First-principles data

non-crystalline As2Se3, reaction Se-Se + H2 → Se-H + H-Se of one molecule with one Se-Se bond, one 2.36 Å bond taken as representative, with the attacked Se bonded to 1 Se and 1 As and the leaving Se bonded to 1 Se and 1 As at an angle of 108° to the bond by r2SCAN+rVV10 (remark: a learned potential made the glass) -> ZPE correction to the energy of the reactant complex (relative to the isolated molecule and pristine glass) 0.10 eV, ΔZPE of reaction (vs. free molecule + bare glass) 0.12 eV
amorphous InGaZnO4, reaction In-O + H2 → In-H + H-O of one molecule with one In-O bond, at one 2.09 Å bond picked for a low transition state, with the attacked In bonded to 5 O, and the leaving O to 1 Zn and 2 In at angles of 93° and 132° to the bond by r2SCAN+rVV10 (remark: a learned potential made the glass; other bonds change too; includes a lasting rearrangement of the glass) -> ZPE correction to the energy of the reactant complex (relative to the isolated molecule and pristine glass) 0.13 eV
amorphous Zn2SiO4, reaction Si-O + CH3OH → Si-OCH3 + H-O of one molecule with one Si-O bond, at one 1.66 Å bond picked for a low transition state and for a low product, with the attacked Si bonded to 4 O, and the leaving O to 1 Si and 2 Zn at angles of 125° and 130° to the bond by r2SCAN+rVV10 (remark: a learned potential made the glass; other bonds change too) -> ZPE correction to the energy of the reactant complex (relative to the isolated molecule and pristine glass) 0.06 eV
non-crystalline Y2Si2O7, reaction Si-O + NH3 → Si-NH2 + H-O of one molecule with one Si-O bond, one typical bond, r(Si–O) = 1.64 Å, CN(attacked Si) = 4 O, CN(leaving O) = 1 Si + 2 Y, θ at O = 121°, 128° relative to the bond by r2SCAN+rVV10 (remark: a learned potential made the glass; other bonds change too) -> ZPE correction to the energy of the reactant complex (relative to the isolated molecule and pristine glass) 0.14 eV, ΔZPE of reaction (vs. free molecule + bare glass) 0.13 eV
non-crystalline Si4O5N2, reaction Si-N + HBr → Si-Br + H-N of one molecule with one Si-N bond, N bound to 3 Si is displaced from Si with 3 O and 1 N ligands, at a single representative 1.73 Å bond forming Si–N–Si angles of 111° and 117° by r2SCAN+rVV10 (remark: a learned potential made the glass) -> ZPE correction to the energy of the reactant complex (relative to the isolated molecule and pristine glass) 0.05 eV
non-crystalline MgAl2O4, reaction Mg-O + HF → Mg-F + H-O of one molecule with one Mg-O bond, one site picked for a low TS, d(Mg–O) = 2.01 Å, CN(attacked Mg) = 5 O, CN(leaving O) = 2 Al + 1 Mg, angles to the bond at O = 98°, 151° by r2SCAN+rVV10 (remark: a learned potential made the glass; other bonds change too) -> ZPE correction to the energy of the reactant complex (relative to the isolated molecule and pristine glass) 0.05 eV
non-crystalline Na2Si2O5, reaction Na-O + H2 → Na-H + H-O of one molecule with one Na-O bond, at one 2.41 Å bond picked for a low transition state, with the attacked Na bonded to 4 O, and the leaving O to 1 Si and 4 Na at angles of 76°, 89°, 112° and 137° to the bond by r2SCAN+rVV10 (remark: a learned potential made the glass) -> ZPE correction to the energy of the reactant complex (relative to the isolated molecule and pristine glass) 0.14 eV
H12Si108 model of a-Si:H with 10% H, reaction Si-H + HCl → Si-Cl + H2 of one molecule with one Si-H bond, single Si–H bond (1.49 Å) chosen for a low TS energy, attacked Si with neighbours H at 1.49, Si at 2.40, Si at 2.44, Si at 2.47 Å, leaving H with 1 Si neighbours by r2SCAN+rVV10 (remark: a learned potential made the glass; some cells of the glass have a lower form) -> ZPE correction to the energy of the reactant complex (relative to the isolated molecule and pristine glass) 0.03 eV, ZPE of products minus ZPE of reactants (free gas and empty glass as reactants, by-product removed to the gas phase) -0.08 eV
amorphous SiBCN containing 8 atomic percent hydrogen (modeled as Si28B24N54C8H10), reaction Si-C + CH3OH → Si-OCH3 + H-C of one molecule with one Si-C bond, at a typical Si–C linkage of 1.9 Å, target Si bonded to 3 N and 1 C, leaving C to 2 B and 2 Si, with Si–C–X angles of 99°, 107° and 119° by r2SCAN+rVV10 (remark: the glass is a bond-switching model; other bonds change too; this glass's gap and easiest reactions may be those of defects) -> ZPE correction to the energy of the reactant complex (relative to the isolated molecule and pristine glass) 0.05 eV
non-crystalline La2Si2O7, reaction La-O + CH3OH → La-OCH3 + H-O of one molecule with one La-O bond, at a representative 2.64 Å La–O bond, with the attacked La coordinated by 8 O, and the leaving O by 1 Si and 3 La at 94°, 98° and 113° to that bond by r2SCAN+rVV10 (remark: a learned potential made the glass; other bonds change too) -> ZPE correction to the energy of the reactant complex (relative to the isolated molecule and pristine glass) 0.12 eV, ZPE correction to the barrier measured from the separated reactants (free gas and empty glass) 0.08 eV, ΔZPE of reaction (vs. free molecule + bare glass) 0.12 eV
amorphous SiO2 of low density, reaction Si-O + NH3 → Si-NH2 + H-O of one molecule with one Si-O bond, at one 1.63 Å bond picked for a low transition state and for a low product, with the attacked Si bonded to 4 O, and the leaving O to 2 Si at an angle of 160° to the bond by r2SCAN+rVV10 (remark: the glass is a bond-switching model) -> ZPE correction to the energy of the reactant complex (relative to the isolated molecule and pristine glass) 0.15 eV, ZPE correction to the barrier measured from the separated reactants (free gas and empty glass) 0.07 eV, ΔZPE of reaction (vs. free molecule + bare glass) 0.09 eV
non-crystalline Hf2Si2O5N2, reaction Si-O + HBr → Si-Br + H-O of one molecule with one Si-O bond, for one representative 1.67 Å Si–O bond, attacked Si coordinated by 2 O and 2 N, leaving O by 2 Si, Si–O–Si angle 129° by r2SCAN+rVV10 (remark: a learned potential made the glass; other bonds change too) -> ZPE correction to the energy of the reactant complex (relative to the isolated molecule and pristine glass) 0.07 eV, ΔZPE of reaction (vs. free molecule + bare glass) 0.15 eV
non-crystalline HfAl2O5, reaction Hf-O + H2 → Hf-H + H-O of one molecule with one Hf-O bond, for one 1.93 Å Hf–O bond chosen for its low-energy transition state, attacked Hf coordinated by 7 O, leaving O by 2 Hf, Hf–O–Hf angle 150° by r2SCAN+rVV10 (remark: a learned potential made the glass) -> ZPE correction to the energy of the reactant complex (relative to the isolated molecule and pristine glass) 0.18 eV
non-crystalline ZnSnO3, reaction Zn-O + H2O → Zn-OH + H-O of one molecule with one Zn-O bond, one representative bond of length 1.99 Å between the attacked Zn (bound to 4 O) and the departing O (bound to 4 Zn, at 90°, 109° and 113° to the bond) by r2SCAN+rVV10 (remark: a learned potential made the glass; other bonds change too; the energy may include a settling of the glass) -> ZPE correction to the energy of the reactant complex (relative to the isolated molecule and pristine glass) 0.12 eV